Computed values

When gaseous TiCpH (name: (cyclopentadienyl)hydridotitanium) is calculated with binary-encounter-Bethe (BEB) theory on G0W0 levels//ωB97X-D3(BJ) (remark: not checked against measurements), the peak total electron-impact ionization cross section is 16.6 Å² and the electron energy at the peak of the ionization cross section is 71 eV.
We ran binary-encounter-Bethe (BEB) theory on G0W0 levels//ωB97X-D3(BJ) on gaseous P(CF3) (name: (trifluoromethyl)phosphorus) (remark: this method missed its lab check) and found that its peak total electron-impact ionization cross section is 8.14 Å².
We ran binary-encounter-Bethe (BEB) theory on G0W0 levels//ωB97X-D3(BJ) on gaseous MoHCl2 (name: dichlorohydridomolybdenum) (remark: not checked against measurements) and found that its peak total electron-impact ionization cross section is 12.7 Å² and its electron energy at the peak of the ionization cross section is 68 eV.
When gaseous SeOCl2 (name: dichlorooxoselenium) is calculated with binary-encounter-Bethe (BEB) theory on G0W0 levels//ωB97X-D3(BJ) (remark: this method missed its lab check), the peak total electron-impact ionization cross section is 11.7 Å².
We ran binary-encounter-Bethe (BEB) theory on G0W0 levels//ωB97X-D3(BJ) on gaseous GeH2Br2 (name: dibromogermane) (remark: this method missed its lab check) and found that its peak total electron-impact ionization cross section is 12.7 Å².
When gaseous GaH(AsH3) (name: (arsine)hydridogallium) is calculated with binary-encounter-Bethe (BEB) theory on G0W0 levels//ωB97X-D3(BJ) (remark: this method missed its lab check), the peak total electron-impact ionization cross section is 10.1 Å².
We ran binary-encounter-Bethe (BEB) theory on G0W0 levels//ωB97X-D3(BJ) on gaseous CoH(CO)3 (name: tricarbonylhydridocobalt) (remark: not checked against measurements) and found that its peak total electron-impact ionization cross section is 13.6 Å² and its electron energy at the peak of the ionization cross section is 100 eV.
We ran binary-encounter-Bethe (BEB) theory on Hartree-Fock orbitals with an ωB97M-V threshold on gaseous AlCl(OSiH3) (name: chloro(siloxo)aluminium) (remark: this method missed its lab check) and found that its peak total electron-impact ionization cross section is 11.1 Å².
We ran binary-encounter-Bethe (BEB) theory on G0W0 levels//ωB97X-D3(BJ) on gaseous TiF2(OH) (name: difluoro(hydroxo)titanium) (remark: not checked against measurements) and found that its peak total electron-impact ionization cross section is 7.91 Å² and its electron energy at the peak of the ionization cross section is 104 eV.
We ran binary-encounter-Bethe (BEB) theory on G0W0 levels//ωB97X-D3(BJ) on gaseous Ag(allyl) (name: (allyl)silver) (remark: not checked against measurements) and found that its peak total electron-impact ionization cross section is 14.9 Å² and its electron energy at the peak of the ionization cross section is 74 eV.
When gaseous Sb(vinyl) (name: vinylantimony) is calculated with binary-encounter-Bethe (BEB) theory on Hartree-Fock orbitals with an ωB97M-V threshold (remark: this method missed its lab check), the peak total electron-impact ionization cross section is 9.82 Å².
We ran binary-encounter-Bethe (BEB) theory on G0W0 levels//ωB97X-D3(BJ) on gaseous GaMe2(hmds) (name: (bis(trimethylsilyl)amido)dimethylgallium) (remark: this method missed its lab check) and found that its peak total electron-impact ionization cross section is 38.2 Å².
When gaseous VI2 (name: vanadium diiodide) is calculated with binary-encounter-Bethe (BEB) theory on G0W0 levels//ωB97X-D3(BJ) (remark: not checked against measurements), the peak total electron-impact ionization cross section is 14.6 Å² and the electron energy at the peak of the ionization cross section is 58 eV.
When gaseous SbEt2 (name: diethylantimony) is calculated with binary-encounter-Bethe (BEB) theory on Hartree-Fock orbitals with an ωB97M-V threshold (remark: this method missed its lab check), the peak total electron-impact ionization cross section is 16.1 Å².
When gaseous AlCl(NiPr2) (name: chloro(diisopropylamido)aluminium) is calculated with binary-encounter-Bethe (BEB) theory on G0W0 levels//ωB97X-D3(BJ) (remark: this method missed its lab check), the peak total electron-impact ionization cross section is 26.7 Å².
When gaseous MoH(CO)5 (name: pentacarbonylhydridomolybdenum) is calculated with binary-encounter-Bethe (BEB) theory on G0W0 levels//ωB97X-D3(BJ) (remark: not checked against measurements), the peak total electron-impact ionization cross section is 21.1 Å² and the electron energy at the peak of the ionization cross section is 86 eV.
When gaseous Re(OH)3 (name: trihydroxorhenium) is calculated with binary-encounter-Bethe (BEB) theory on G0W0 levels//ωB97X-D3(BJ) (remark: not checked against measurements), the peak total electron-impact ionization cross section is 12.5 Å² and the electron energy at the peak of the ionization cross section is 80 eV.
We ran binary-encounter-Bethe (BEB) theory on G0W0 levels//ωB97X-D3(BJ) on gaseous MoH2 (name: molybdenum dihydride) (remark: not checked against measurements) and found that its peak total electron-impact ionization cross section is 7.75 Å² and its electron energy at the peak of the ionization cross section is 60 eV.
When gaseous GeH3(OH) (name: hydroxygermane) is calculated with binary-encounter-Bethe (BEB) theory on G0W0 levels//ωB97X-D3(BJ) (remark: this method missed its lab check), the peak total electron-impact ionization cross section is 6.44 Å².
We ran binary-encounter-Bethe (BEB) theory on Hartree-Fock orbitals with an ωB97M-V threshold on gaseous AlH2(NCO) (name: dihydrido(isocyanato)aluminium) (remark: this method missed its lab check) and found that its peak total electron-impact ionization cross section is 7.54 Å².
When gaseous CBr2I2 (name: dibromodiiodomethane) is calculated with binary-encounter-Bethe (BEB) theory on G0W0 levels//ωB97X-D3(BJ) (remark: this method missed its lab check), the peak total electron-impact ionization cross section is 21.5 Å².
We ran binary-encounter-Bethe (BEB) theory on G0W0 levels//ωB97X-D3(BJ) on gaseous Ti(NMe2)3(O2CH) (name: tris(dimethylamido)(formato)titanium) (remark: not checked against measurements) and found that its peak total electron-impact ionization cross section is 35.7 Å² and its electron energy at the peak of the ionization cross section is 77 eV.
When gaseous Se(tBu)2 (name: bis(tert-butyl)selenium) is calculated with binary-encounter-Bethe (BEB) theory on Hartree-Fock orbitals with an ωB97M-V threshold (remark: this method missed its lab check), the peak total electron-impact ionization cross section is 25.6 Å².
We ran binary-encounter-Bethe (BEB) theory on G0W0 levels//ωB97X-D3(BJ) on gaseous W(OMe)4 (name: tetramethoxotungsten) (remark: not checked against measurements) and found that its peak total electron-impact ionization cross section is 26.0 Å² and its electron energy at the peak of the ionization cross section is 78 eV.
We ran binary-encounter-Bethe (BEB) theory on G0W0 levels//ωB97X-D3(BJ) on gaseous MoCl4 (name: molybdenum tetrachloride) (remark: not checked against measurements) and found that its peak total electron-impact ionization cross section is 18.2 Å² and its electron energy at the peak of the ionization cross section is 70 eV.
When gaseous SiEt(OMe)3 (name: ethyltrimethoxysilane) is calculated with binary-encounter-Bethe (BEB) theory on Hartree-Fock orbitals with an ωB97M-V threshold (remark: this method missed its lab check), the peak total electron-impact ionization cross section is 20.3 Å².
When gaseous NbCl4(OtBu) (name: (tert-butoxo)tetrachloroniobium) is calculated with binary-encounter-Bethe (BEB) theory on Hartree-Fock orbitals with an ωB97M-V threshold (remark: not checked against measurements), the peak total electron-impact ionization cross section is 26.5 Å² and the electron energy at the peak of the ionization cross section is 76 eV.
When gaseous SePhCl (name: chloro(phenyl)selenium) is calculated with binary-encounter-Bethe (BEB) theory on Hartree-Fock orbitals with an ωB97M-V threshold (remark: this method missed its lab check), the peak total electron-impact ionization cross section is 19.4 Å².
When gaseous AsH2Cl (name: chloroarsine) is calculated with binary-encounter-Bethe (BEB) theory on G0W0 levels//ωB97X-D3(BJ) (remark: this method missed its lab check), the peak total electron-impact ionization cross section is 8.41 Å².
When gaseous Zn(CF3)2 (name: bis(trifluoromethyl)zinc) is calculated with binary-encounter-Bethe (BEB) theory on Hartree-Fock orbitals with an ωB97M-V threshold (remark: this method missed its lab check; its ionization threshold is unsure), the peak total electron-impact ionization cross section is 10.8 Å².
We ran binary-encounter-Bethe (BEB) theory on G0W0 levels//ωB97X-D3(BJ) on gaseous RuClBr (name: bromochlororuthenium) (remark: not checked against measurements) and found that its peak total electron-impact ionization cross section is 13.3 Å² and its electron energy at the peak of the ionization cross section is 67 eV.
When gaseous CFBrI2 (name: bromofluorodiiodomethane) is calculated with binary-encounter-Bethe (BEB) theory on G0W0 levels//ωB97X-D3(BJ) (remark: this method missed its lab check), the peak total electron-impact ionization cross section is 17.3 Å².